the gas-phase dissociation NMe2Pr → CH3NCH2CH2CH3 + CH3 (parent molecule: N,N-dimethylpropylamine) was studied in CCSD(T)//ωB97X-D3(BJ) (remark: not checked against measurements), where its BDE(0 K) equals 3.27 eV.

the gas-phase dissociation GeMe3(dmae) → GeMe2(dmae) + CH3 (dmae: 2-dimethylaminoethoxo) was studied in PBE0-D3(BJ)//ωB97X-D3(BJ) (remark: not checked against measurements), where its BDE(0 K) equals 3.21 eV.

Within B2GP-PLYP-D3(BJ)//ωB97X-D3(BJ), cleavage of the SiH2Br–Br bond in gas-phase SiH2Br2 (remark: not checked against measurements) is found to have a BDE(0 K) of 3.88 eV.

Within B2GP-PLYP-D3(BJ)//ωB97X-D3(BJ), the gas-phase dissociation GeMe3(NEtMe) → GeMe3 + NEtMe (remark: not checked against measurements) is found to have a BDE(0 K) of 3.25 eV.

Within ωB97M-V//ωB97X-D3(BJ), the gas-phase dissociation MoEtCl4 → MoEtCl3 + Cl (remark: not checked against measurements) is found to have a BDE(0 K) of 2.06 eV.

the gas-phase dissociation RhMe(CO) → RhMe + CO was studied in PBE0-D3(BJ)//ωB97X-D3(BJ) (remark: not checked against measurements; a ground state's spin is unsure), where its BDE(0 K) equals 2.13 eV.

the gas-phase dissociation TiF4(py) → TiF3(py) + F (py: pyridine) was studied in r²SCAN-D4//ωB97X-D3(BJ) (remark: not checked against measurements), where its BDE(0 K) equals 5.62 eV.

Within r²SCAN-D4//ωB97X-D3(BJ), cleavage of the CClBr–H bond in gas-phase CHClBr (remark: not checked against measurements) is found to have a BDE(0 K) of 3.79 eV.

Within ωB97M-V//ωB97X-D3(BJ), the gas-phase dissociation MeN=CH2 → H2CN + CH3 (parent molecule: N-methylmethanimine) (remark: not checked against measurements) is found to have a BDE(0 K) of 3.07 eV.

the gas-phase dissociation iPrCp → C5H4 (SMILES [C]1C=CC=C1) + iPr (parent molecule: isopropylcyclopentadienyl radical) was studied in ωB97M-V//ωB97X-D3(BJ) (remark: not checked against measurements), where its BDE(0 K) equals 4.36 eV.

Within ωB97M-V//ωB97X-D3(BJ), the gas-phase dissociation GaMe2(OEt) → GaMe2 + OEt (remark: not checked against measurements; a structure keeps a stray imaginary mode) is found to have a BDE(0 K) of 4.00 eV.

cleavage of the CClBr–Br bond in gas-phase CClBr2 was studied in ωB97M-V//ωB97X-D3(BJ) (remark: not checked against measurements), where its BDE(0 K) equals 2.17 eV.